Calculated properties

Task: estimate the r²SCAN result for the neutral La_Cd defect in CaLaCd2 intermetallic (space group #225) (32-atom simulation cell).
Answer: density of states N(E) averaged over approximately EF ± 0.4 eV 0.754 states/eV per atom

Task: estimate the GGA-PBEsol result for the neutral Vac_Hf defect in hafnium zirconate (space group #12) (36-atom supercell, referenced to the pure elements).
Answer: formation energy E_f 18.29 eV

Task: estimate the r²SCAN result for a sheet of Sn3ZnO4 (tin zinc oxide) (remark: doubtful).
Answer: ionization potential (IP) 5.16 eV

Task: estimate the GGA-PBE result for Sn2SiGeO8 (space group Pm) (remark: doubtful).
Answer: static dielectric constant κ 14.8

Task: estimate the PET-MAD-S 1.6 (machine-learned potential) result for a (11-20) slab of GaTaC2 (gallium tantalum carbide) (space group #160) (3.4 Å slab).
Answer: surface energy γ 1.90 J/m2

Q: What does EAM (force field) give for CoAl6 intermetallic (space group #139)?
A: The lowest zone-centre optic mode frequency (negative when imaginary) is 72.41 cm^-1.

Task: estimate the TPSS result for the neutral Ga_Al defect (site 1 of 3) in GaAlN2 (gallium aluminum nitride) (space group #8) (24-atom supercell, referenced to the pure elements) (remark: doubtful: it includes the strain energy of another functional's geometry).
Answer: formation energy E_f 2.01 eV

Q: What does r²SCAN give for a (0 1 0) slab of zirconium orthogermanate (space group #65) (6.8 Å slab)?
A: The surface energy γ is 1.01 J/m2.

Task: estimate the DFT-LDA result for the Bi_Se defect in Pb3S2Se (space group #164) (1 out of 4) (remark: doubtful).
Answer: substitution energy E_sub 2.04 eV

Q: What does DFT-LDA give for a (11-20) slab of AlTlSSe (space group #160) (5.5 Å slab)?
A: The ionization potential (IP) is 5.51 eV.

Q: What does GGA-PBEsol give for the Te_Sb defect (site 2 of 6) in GaAl5Sb6 (gallium aluminum antimonide) (space group #8) (x_Te = 16.7%)?
A: The lattice parameter a is 18.59 angstrom, the b is 4.440 angstrom, the c lattice constant is 8.872 angstrom, the average nearest-neighbor distance at the 4-coordinate dopant site is 2.734 angstrom and the per-atom volume change ΔV/V0 is 1.201 %.

Task: estimate the DFT-LDA result for a (11-20) slab of MgZnO2 (magnesium zinc oxide) (space group #156) (9.8 Å slab).
Answer: calculated Eg 2.03 eV
In the lab, Mg0.5Zn0.5O (alloy) shows a band gap of 4.5 eV (film, metastable solid solution).